| Compound | Space group | Functional | Result |
|---|---|---|---|
| AgPdBa3 | Cmcm | r²SCAN | nearest-neighbour bond length d(Ba–Pd) 3.15 Å; nearest-neighbour bond length d(Ba–Ag) 3.43 Å |
| C16H16ClNO3 | P21 | r2SCAN+rVV10 | nearest-neighbour bond length d(C–H) 1.08 Å; nearest-neighbour bond length d(C–N) 1.28 Å; nearest-neighbour bond length d(C–O) 1.35 Å; minimum C–C interatomic distance 1.39 Å; nearest-neighbour bond length d(C–Cl) 1.74 Å |
| HgFe(SCN)4 | I-4 | r²SCAN | nearest-neighbour bond length d(C–N) 1.17 Å; nearest-neighbour bond length d(C–S) 1.63 Å; nearest-neighbour bond length d(Fe–N) 1.96 Å; nearest-neighbour bond length d(Hg–S) 2.60 Å |
| Zn4Ag2Ca | I4/mmm | r²SCAN | minimum Zn–Zn interatomic distance 2.52 Å; minimum Ag–Ag interatomic distance 2.68 Å; nearest-neighbour bond length d(Ca–Zn) 2.98 Å |
| Zr4CSb2As | P-3m1 | r²SCAN | nearest-neighbour bond length d(Zr–C) 2.44 Å; nearest-neighbour bond length d(Zr–As) 2.65 Å; nearest-neighbour bond length d(Zr–Sb) 2.92 Å |
| Cr8V | I4/mmm | r²SCAN | minimum Cr–Cr interatomic distance 2.55 Å; nearest-neighbour bond length d(V–Cr) 2.57 Å |
| GaCu2TbSr2O7 | Ima2 | r2SCAN+U | nearest-neighbour bond length d(Ga–O) 1.83 Å; nearest-neighbour bond length d(Cu–O) 1.93 Å; nearest-neighbour bond length d(Tb–O) 2.37 Å; nearest-neighbour bond length d(Sr–O) 2.46 Å |
| Pd2Cu4Au5 | P-1 | r²SCAN | nearest-neighbour bond length d(Pd–Cu) 2.65 Å; nearest-neighbour bond length d(Cu–Au) 2.68 Å |
| Fr4PdP2O8 | P-1 | r²SCAN | nearest-neighbour bond length d(P–O) 1.52 Å; nearest-neighbour bond length d(Pd–O) 2.03 Å; nearest-neighbour bond length d(Fr–O) 3.10 Å |
| Y4CSeS2 | P2/m | r²SCAN | nearest-neighbour bond length d(Y–C) 2.52 Å; nearest-neighbour bond length d(Y–S) 2.71 Å; nearest-neighbour bond length d(Y–Se) 2.81 Å |
| Bi4Ni4Hf3 | I-42m | r²SCAN | nearest-neighbour bond length d(Hf–Ni) 2.59 Å; nearest-neighbour bond length d(Ni–Bi) 2.63 Å |
| TiMnSn | P63/mmc | r²SCAN | nearest-neighbour bond length d(Mn–Sn) 2.66 Å; minimum Ti–Ti interatomic distance 2.88 Å |
| BiSnInAu2 | C2/m | r2SCAN+rVV10 | nearest-neighbour bond length d(Au–Sn) 2.76 Å; nearest-neighbour bond length d(Au–In) 2.80 Å; nearest-neighbour bond length d(Au–Bi) 2.96 Å |
| Pu3CaK4O12 | Im-3m | r²SCAN | nearest-neighbour bond length d(Pu–O) 1.92 Å; nearest-neighbour bond length d(Ca–O) 2.34 Å; nearest-neighbour bond length d(K–O) 3.01 Å |
| Sn3TeSe2 | P-3m1 | r2SCAN+rVV10 | nearest-neighbour bond length d(Sn–Se) 3.00 Å; nearest-neighbour bond length d(Sn–Te) 3.14 Å |
| RaSrI4 | R-3m | r2SCAN+rVV10 | nearest-neighbour bond length d(Sr–I) 3.40 Å; nearest-neighbour bond length d(Ra–I) 3.60 Å |